Computed values

formula & system & functional & remark & share of the assigned vibration in the band [%] \\
\hline
2×1-reconstructed (100) face of silicon with one hydrogen atom chemisorbed on every dimer atom & band of the rock of CH3 bonded to C (mixed with the C-C stretch of CH3 bonded to C; the higher in wavenumber of 2 such; one mode per cell) at the reacting site after the step Si-H* + Hf(NEtMe)4 → Si-NEtMe* + HfH(NEtMe)3, slab model with a cell area of 1.2 nm² & r2SCAN+rVV10 & the product may have lower forms & 32 \\
hydroxylated monoclinic HfO2(-111), with 2.3 terminal OH and 2.3 bridging OH per nm² & band of the skeletal bend at C bonded to C and three F (mixed with the skeletal bend at C bonded to C and two O; the highest in wavenumber of 4 such; one mode per cell) at the reacting site after the step OH* + CF3COOH → O2CCF3* + H2O, 1.3 nm² cell & r2SCAN+rVV10 & the product may have lower forms & 47 \\
β-Si$_{3}$N$_{4}$(0001) with 6.0 NH$_{2}$/nm² and 6.0 NH/nm² & band of the rock of CH3 bonded to N (the highest in wavenumber of 4 such; 2 modes per cell) at the reacting site after the step N-H* + HfCp(NMe2)3 → N-Hf(C5H5)(NMe2)2* + HNMe2, slab model with a cell area of 1.5 nm² & r2SCAN+rVV10 & the product may have lower forms & 68 \\
hydroxyl-terminated α-Al$_{2}$O$_{3}$(0001) (15.3 μ-OH/nm²) & band of the umbrella of CH3 bonded to O (mixed with the C-C stretch of CH bonded to two C; one mode per cell) at the reacting site after the step O-H* + Hf(MeCp)2Me(OMe) → O-Hf(MeCp)2(OMe)* + CH4, slab model with a cell area of 1.4 nm² & r2SCAN+rVV10 & the product may have lower forms & 49 \\
α-cristobalite SiO$_{2}$(101) surface with 4.9 NH$_{2}$/nm² & band of the rock of CH3 bonded to N (mixed with the rock of CH3 bonded to C; the higher in wavenumber of 2 such; 2 modes per cell) at the reacting site after the step N-H* + Hf(NEtMe)4 → N-Hf(NEtMe)3* + HNEtMe, slab model with a cell area of 1.6 nm² & r2SCAN+rVV10 & one of several forms of this termination; the product may have lower forms & 38 \\
(10$\bar{1}$0) surface of AlN with one NH$_{2}$ group bonded to each outermost aluminum and one hydrogen atom to each outermost nitrogen & band of the antisymmetric Hf-N stretch of N bonded to two C and Hf (mixed with the rock of CH3 bonded to N; one mode per cell) at the reacting site after the step N-H* + Hf(NMe2)4 → N-Hf(NMe2)3* + HNMe2, slab model with a cell area of 0.9 nm² & r2SCAN+rVV10 & noisy force constants; the product may have lower forms; less sure, as it couples to atoms that were held & 21 \\
Si0.5Ge0.5(100)-(2×1), with one H on each dimer atom & band of the rock of CH3 bonded to Si (mixed with the antisymmetric Si-C stretch of CH3 bonded to Si; the 2nd highest in wavenumber of 3 such; 2 modes per cell) at the reacting site after the step Si-H* + SiMe3(NMe2) → Si-SiMe3* + HNMe2, 1.2 nm² cell & r2SCAN+rVV10 & one random arrangement of the alloy; the product may have lower forms & 62 \\
Ge(100)-(2×1):H,OH (one of each per dimer, OH at the same end of every dimer in a row) & band of the umbrella of CH3 bonded to C (mixed with the wag of CH2 bonded to C and N; 3 modes per cell) at the reacting site after the step O-H* + Hf(NEtMe)4 → O-Hf(NEtMe)3* + HNEtMe, slab model with a cell area of 1.3 nm² & r2SCAN+rVV10 & the product may have lower forms & 57 \\
clean Si0.75Ge0.25(001)-2×1 & band of the rock of SiH2 bonded to two Si (mixed with the motion of the slab's own bonds; torsion of SiH2 bonded to Si; the lower in wavenumber of 2 such; one mode per cell) at the reacting site after the step Si2H6(g) → Si2H5* + H* (at the two atoms of one dimer (bare Si and bare Si)), slab model with a cell area of 2.4 nm² & r2SCAN+rVV10 & the product may have lower forms; less sure, as it couples to atoms that were held & 19 \\